{"compound": "monoclinic FeNbS4", "space_group": "P2/m, #10", "method": "rev-vdW-DF2", "magnetic moment [μB per atom]": 0.16}
{"compound": "rock salt NdS", "system": "+2.4% uniaxial strain along [001]", "method": "PBEsol", "magnetic moment [μB per atom]": 1.84}
{"compound": "orthorhombic FeZn3Cr8O16", "space_group": "Pmm2, #25", "method": "r2SCAN", "magnetic moment [μB per atom]": 0.14}
{"compound": "trigonal Ba5Fe2V3O14", "space_group": "P-3m1, #164", "method": "r2SCAN", "magnetic moment [μB per atom]": 0.38}